Computed values

MACE-MPA-0+D3(BJ) (machine-learned potential) gives a neutral Cd vacancy (site 3 of 6) in Cd6ZnSe3Te4 [P1] (28-atom cell, from the pure elements) a formation energy of 1.90 eV.
DFT (PBEsol) predicts that a neutral zinc-on-aluminum antisite defect (Zn_Al) (6-fold site) in Y3Zn2Al7 [R-3m, no. 166] (48-site supercell, all Δμ = 0 relative to the elemental phases) has a formation energy of -0.04 eV.
MACE-MPA-0 (machine-learned potential) predicts that a neutral palladium-on-nickel antisite defect (Pd_Ni) in ScPdNi4 [F-43m, no. 216] (24-site supercell, all Δμ = 0 relative to the elemental phases) has a formation energy of 0.11 eV.
rev-vdW-DF2 gives a neutral selenium vacancy defect (Vac_Se) (site 6 of 8) in HgZnSe2 [P3m1, no. 156] (48-site supercell, all Δμ = 0 relative to the elemental phases) (remark: doubtful: it includes the strain energy of another functional's geometry) a formation energy of 1.56 eV.